First-principles data

When the (110) surface of zinc-blende AlAs in F-43m (12.1 Å film) is calculated with HSE06@PBE, the computed smallest direct gap is 2.282 eV. In the lab, bulk AlAs (F-43m) shows a smallest direct gap of 3.13 eV (Γ point).

We ran HISS on the (100) surface of NaAg2Cl3 in I4/mmm (7.8 Å film) and found that its computed smallest direct gap is 3.856 eV.

When the (0 0 1) surface of AuInTe2 in I-42m (20.7 Å thick film) is calculated with HSE, the computed smallest direct gap is 2.068 eV.

When In4Ga2Te3Se3 in Cm is calculated with r2SCAN+rVV10, the computed smallest direct gap is 0.600 eV.